First-principles data

Task: estimate the optB88-vdW//rev-vdW-DF2 result for N$_{2}$H$_{4}$* dissociation to NH$_{2}$NH* and H* on the Ru(10$\bar{1}$5) surface with 1.8 preadsorbed EtCp ligands per nm² (periodic surface cell of 1.69 square nanometres) (remark: the same calculation in rev-vdW-DF2 missed its lab check on clean surfaces' barriers; any barrier to entering the layer is left out).
Answer: transition-state energy relative to the gas-phase reactant -0.81 eV

Task: estimate the r2SCAN+rVV10//rev-vdW-DF2 result for the surface reaction CO(ad) → C(ad) + O(ad) on Mo(110) with coadsorbed bromine at 6.2 atoms/nm² (periodic surface cell of 1.12 square nanometres) (remark: the same calculation in rev-vdW-DF2 missed its lab check on clean surfaces' barriers; the barrier may be too high, as the path starts above the reactants' lowest state; any barrier to entering the layer is left out).
Answer: transition-state energy relative to the gas-phase reactant -0.97 eV